* α-cristobalite SiO<sub>2</sub>(101) slab with single (Q3) silanols at a coverage of 4.9 nm⁻², O atom (in C6H20Hf2N3O3; bonded to H and Hf; accepting an H bond from O) of the adsorbed product of the step Hf-O-H* + Hf(NMe2)4 → Hf-O-Hf(NMe2)3* + HNMe2 (earlier: HfCl4 binds at O-H and loses Cl as HCl, then H2O replaces the grafted group's Cl with OH, releasing HCl (three times)), surface concentration Γ = 0.61 nm⁻²: r²SCAN+rVV10 (remark: the product may have lower forms) O-H bond distance 0.96 Å, O-Hf bond distance 1.98 Å, r(H···A) as hydrogen-bond acceptor from O–H 1.79 Å, vertical distance above the highest heavy atom of the adsorbate-free surface 1.6 Å
* bare (0001) surface of α-Al<sub>2</sub>O<sub>3</sub>, O atom (bonded to H and C; donating an H bond to O) of intact adsorbed CF3COOH, surface concentration Γ = 0.73 nm⁻²: r²SCAN+rVV10 (remark: at best metastable, as a reacted form is lower; a bond of the surface opens) O-H bond distance 1.00 Å, O-C bond distance 1.35 Å, d(H···O) of the donated H-bond 1.62 Å, vertical distance above the highest heavy atom of the adsorbate-free surface 2.1 Å